Calculated properties

We ran DFT-r2SCAN on interstitial H in amorphous In-Ga-Sn oxide (In:Ga:Sn = 1:1:1) (charge -1, with H bonded to Ga at 1.58 Å, In at 1.94 Å, and 2.42 Å from the nearest O) (remark: a learned potential made the glass; this method's wavenumbers just missed their lab check) and found that its ω$_{max}$ of H (harmonic) is 2015 cm⁻¹ and its Bader charge of H is -0.44 e.
When interstitial hydrogen in amorphous indium antimony oxide (In:Sb = 5:1) (q = -1, H–In = 1.76 and 2.01 Å, nearest O at 2.49 Å from H) is calculated with DFT-r2SCAN (remark: a learned potential made the glass; this method's wavenumbers just missed their lab check), the ω$_{max}$ of H (harmonic) is 1731 cm⁻¹ and the Bader charge of H is -0.40 e.
When interstitial hydrogen in amorphous indium titanium oxide (In:Ti = 5:1) (q = -1, H–In = 1.81 and 2.18 Å, nearest O at 2.48 Å from H) is calculated with DFT-r2SCAN (remark: a learned potential made the glass; this method's wavenumbers just missed their lab check), the ω$_{max}$ of H (harmonic) is 1533 cm⁻¹ and the Bader charge of H is -0.48 e.
When V_O containing one H in amorphous In_3Hf_1Zn_2O_x (q = +1, H–Hf = 1.96 and 2.00 Å, nearest O at 2.43 Å from H) is calculated with DFT-r2SCAN (remark: a learned potential made the glass; this method's wavenumbers just missed their lab check), the ω$_{max}$ of H (harmonic) is 1734 cm⁻¹ and the Bader charge of H is -0.63 e.